O_i near the a-ZrO₂/a-Al₂O₃ interface (5.1 Å inside a-Al₂O₃ from interface 2, coordinated by 2 O (q = +2) or 3 Al (q = -2)) was studied in HISS (remark: one site in one model; the defect moves or rebonds away from this site; its depth differs with its charge; the same calculation in HSE06 missed its lab check), where its E(+2/0) − EV, with EV of amorphous ZrO₂ equals 1.56 eV.